Simulation summary

| Crystal | Symmetry | Functional | Calculated energy band gap [eV] |
|---|---|---|---|
| Cs2MgGeTe2Se2 | P-421m | HSEsol | 2.15 |
| ordered Sr0.5Ca0.5O2 | C2 | DFT-r2SCAN | 3.70 |
| V2MoO8 | P-3m1 | r2SCAN+D4 | 1.68 |
| Cu2GeSe2S | Imm2 | DFT-HSE06 | 0.00 |
| Ca5Sn2 | Cccm | DFT-HSE06 | 0.09 |
| W4Mo3Se24S14 | P3 | HSE06+D3 | 1.74 |
| In3BiSe | P21/m | HSE06 with spin-orbit coupling | 0.00 |
| PbSiC2 | I-42d | DFT-r2SCAN | 1.77 |